Computed values

According to MACE-MPA-0 (machine-learned potential), a CrRuTa$_6$(100) slab (I4/mmm, no. 139) (film 8.9 angstroms in thickness) has a surface energy of 2.41 J/m2.
At the GAM level, an InLaZn$_2$(001) slab (Pmma, no. 51) (film 7.7 angstroms in thickness) (remark: doubtful: it includes the strain energy of another functional's geometry) shows a surface energy of 0.64 J/m2.
At the PET-OMat-S (machine-learned potential) level, an Al$_2$Co$_3$Cu(11$\bar{2}$0) slab (P3m1, no. 156) (film 3.9 angstroms in thickness) shows a surface energy of 1.76 J/m2.
According to SOGGA, an Ag$_4$Au$_4$Pt(110) slab (I4/mmm, no. 139) (film 12.1 angstroms in thickness) (remark: doubtful: it includes the strain energy of another functional's geometry) has a surface energy of 1.24 J/m2.
At the r2SCAN+SOC level, an Ag$_2$BaGe$_2$(100) slab (I4/mmm, no. 139) (film 6.8 angstroms in thickness) shows a surface energy of 0.85 J/m2.
At the r2SCAN+rVV10 level, the (110) surface of CaMoO4 (I41/amd) (7.8 Å film) shows a surface energy of 0.71 J/m2.
At the r2SCAN+SOC level, the (100) surface of HfZrN2O (I4mm) (4.0 Å film) (remark: doubtful: it includes the strain energy of another functional's geometry) shows a surface energy of 1.11 J/m2.
At the MACE-MPA-0 (machine-learned potential) level, the (101) surface of Sc5Si3 (I4/mcm) (9.5 Å film) shows a surface energy of 1.25 J/m2.
According to r2SCAN+SOC, a CsSe$_3$V(110) slab (C222$_1$, no. 20) (film 19.4 angstroms in thickness) (remark: doubtful: it includes the strain energy of another functional's geometry) has a surface energy of 0.15 J/m2.
At the PBEsol level, the (100) surface of MnFe2Pt (I4/mmm) (3.6 Å film) (remark: not the ground state) shows a surface energy of 2.27 J/m2.
At the HSE06 level, a CoInSc$_3$(10$\bar{1}$0) slab (P6$_3$/mmc, no. 194) (film 17.7 angstroms in thickness) (remark: doubtful: it includes the strain energy of another functional's geometry) shows a surface energy of 0.99 J/m2.
According to PBEsol, an AlFe$_6$Si$_5$(001) slab (Immm, no. 71) (film 11.7 angstroms in thickness) has a surface energy of 2.34 J/m2.
According to PBEsol, an AgIn$_2$Sr(11$\bar{2}$0) slab (R$\bar{3}$m, no. 166) (film 7.0 angstroms in thickness) has a surface energy of 0.75 J/m2.
According to r2SCAN+rVV10, the (100) surface of Nb4CrN5 (I4/m) (10.3 Å film) (remark: doubtful: it includes the strain energy of another functional's geometry) has a surface energy of 1.99 J/m2.
According to BEEF-vdW, the (110) surface of Mg2Y3Ag (P4/mmm) (10.4 Å film) (remark: doubtful: it includes the strain energy of another functional's geometry) has a surface energy of 1.05 J/m2.
According to LDA, a Bi$_2$O$_6$Zn(11$\bar{2}$0) slab (P$\bar{3}$1m, no. 162) (film 10.9 angstroms in thickness) (remark: doubtful: it includes the strain energy of another functional's geometry) has a surface energy of 1.04 J/m2.